Calculated properties

orthorhombic iron tantalum selenide (FeTa2Se5) (space group Cmcm) was studied in r²SCAN+rVV10, where its mean atomic volume equals 22 Å³ per atom.

monoclinic copper indium hafnium sulfide (CuInHfS3) (space group P21/m) was studied in DFT (r2SCAN), where its mean atomic volume equals 22 Å³ per atom.

Within r²SCAN+U, orthorhombic rubidium cerium cobalt fluoride (RbCeCoF6) (space group Imma) is found to have a mean atomic volume of 17 Å³ per atom.

EuZnSn (space group Pnma) was studied in DFT (r2SCAN), where its mean atomic volume equals 25 Å³ per atom.

TlReF6 (space group C2/m) was studied in DFT (r2SCAN), where its mean atomic volume equals 17 Å³ per atom.

monoclinic La-Pd-Cu compound La4Pd5Cu2 (space group P2/m) was studied in DFT (r2SCAN), where its mean atomic volume equals 22 Å³ per atom.

Within DFT (r2SCAN), monoclinic cesium neptunium fluoride (Cs5Np2F12) (space group C2/m) is found to have a mean atomic volume of 22 Å³ per atom.

Ca5Zn4Sn (space group P4/mmm) was studied in DFT (r2SCAN), where its mean atomic volume equals 25 Å³ per atom.